First-principles data

triclinic MoCl3·H2O (space group P-1); DFT-PBE; total magnetic moment per atom 0.00 μB/atom
monoclinic NaFe2O2N (space group Cm); DFT-r2SCAN; total magnetic moment per atom 0.00 μB/atom
orthorhombic WMo2Co3P3 (space group Amm2); DFT-r2SCAN; total magnetic moment per atom 0.06 μB/atom
hexagonal ZrNi2Zn3 (space group P6/mmm); DFT-r2SCAN; total magnetic moment per atom 0.00 μB/atom
tetragonal ordered Ba0.5Sr0.5I2 (space group P4/mmm); r²SCAN+rVV10; total magnetic moment per atom 0.00 μB/atom
K3SiCl6 (space group C2/m); r²SCAN+rVV10; total magnetic moment per atom 0.00 μB/atom
cubic GdCu4In (space group F-43m); DFT-PBE; total magnetic moment per atom 0.00 μB/atom
Hf2Ir2Zn (space group P4/mbm); DFT-PBE; total magnetic moment per atom 0.00 μB/atom
rhombohedral TlCuF6 (space group R-3); DFT-r2SCAN; total magnetic moment per atom 0.00 μB/atom
orthorhombic LiSrN (space group Pnma); r²SCANh; total magnetic moment per atom 0.00 μB/atom
trigonal Am2O2(CN2) (space group P-3m1); DFT-r2SCAN; total magnetic moment per atom 0.00 μB/atom
hexagonal LaTeF (space group P6_3/mmc); DFT-HSE06; total magnetic moment per atom 0.00 μB/atom
cubic Ac2MnPdO6 (space group Fm-3m); DFT-HSE06; total magnetic moment per atom 0.05 μB/atom
monoclinic NaBiS2 (space group C2); HSE06+D3; total magnetic moment per atom 0.00 μB/atom
orthorhombic GdOI (space group Pmmn); r²SCAN+rVV10; total magnetic moment per atom 0.00 μB/atom
triclinic Sr2CoO3F (space group P-1); DFT-r2SCAN; total magnetic moment per atom 0.00 μB/atom
monoclinic Li2MgSnSe4 (space group P2/m); r²SCAN+rVV10; total magnetic moment per atom 0.00 μB/atom
rocksalt NpO; DFT-r2SCAN; total magnetic moment per atom 0.00 μB/atom
SrInGeH (space group P3m1); r²SCANh; total magnetic moment per atom 0.00 μB/atom
W7Co6 (space group R-3m); DFT-PBE; total magnetic moment per atom 0.00 μB/atom
Fe2RuP (space group I-4); DFT-r2SCAN; total magnetic moment per atom 1.40 μB/atom
rhombohedral RaOs2O6 (space group R3); DFT-r2SCAN; total magnetic moment per atom 0.00 μB/atom
rhombohedral Ta3C2N (space group R-3m); DFT-PBE; total magnetic moment per atom 0.00 μB/atom
orthorhombic CaNiAl2 (space group Cmcm); DFT-r2SCAN; total magnetic moment per atom 0.00 μB/atom